Calculated properties

* ordered Cd0.4Zn0.6S0.4Se0.6 in Imm2: BEEF-vdW (remark: doubtful: it includes the strain energy of another functional's geometry) heat of formation -0.70 eV atom⁻¹
* Bi2 Li4 Sr1 in R-3m: r2SCAN heat of formation -0.80 eV atom⁻¹
* As1 Br2 Sb1 Sr4 in I-4m2: SOGGA heat of formation -1.53 eV atom⁻¹
* In1 Rh1 Ru1 Ti1 in F-43m: PBEsol heat of formation -0.57 eV atom⁻¹